First-principles data

We ran r2SCAN on HfNaF5 [Cmcm] and found that its formation energy per atom is -3.8 eV atom⁻¹.